crystal; symmetry; case; method; average volume per atom [Å³/atom]
Ga3P2As; P3m1; -; PET-MAD-S 1.6 (machine-learned potential); 21.1
InScO₃; R3̄c, rhombohedral; -; r²SCAN; 12.3
Pb₅SSe₂Te₂; R3m, rhombohedral; (0001) in-plane biaxial strain of +1.2%; GFN1-xTB (tight binding); 27.1
Cd₂SSe; R3̄m, rhombohedral; (0001) in-plane biaxial strain of -1.6%; PET-OMat-S (machine-learned potential); 21.8
Cr₂AlB₂ MAB phase; -; -; MACE-MPA-0 (machine-learned potential); 9.5
PdAuSb₈; C222, orthorhombic; -; PBE; 26.6
WTi₃Si₂Ge₂; Pm, monoclinic; -; PBEsol; 15.1
Nb₃VCN₃; Pmm2, orthorhombic; -; PET-OMat-S (machine-learned potential); 10.7